{"formula": "alpha-Al2O3", "sg": "R-3c", "case": "As on O's site, charge 0, spin 1/2, about C2 symmetry, nucleus: O with 4 Al at 1.85 to 1.95 Å, 2.96 Å from the atom with the most spin, mean of 2 alike", "xc": "DFT-HSE06", "¹⁷O A-tensor eigenvalue of smallest magnitude [MHz]": -6.34, "intermediate-magnitude principal value of the ¹⁷O hyperfine tensor [MHz]": -6.36, "principal component of A(¹⁷O) with the largest absolute value [MHz]": -13.3, "core-polarization contribution to the ¹⁷O isotropic hyperfine coupling constant [MHz]": 1.60}
{"formula": "zircon-type hafnium(IV) silicate", "case": "point defect V_Hf, charge -1, spin 1/2, about C1 symmetry, nucleus: O with 1 Si at 1.63 Å and 2 Hf at 2.11 to 2.33 Å, 2.74 Å from the atom with the most spin", "xc": "DFT-HSE06", "remark": "this charge is never the stable one", "¹⁷O A-tensor eigenvalue of smallest magnitude [MHz]": -0.71, "intermediate-magnitude principal value of the ¹⁷O hyperfine tensor [MHz]": -0.84, "principal component of A(¹⁷O) with the largest absolute value [MHz]": -18.3, "core-polarization contribution to the ¹⁷O isotropic hyperfine coupling constant [MHz]": 4.59}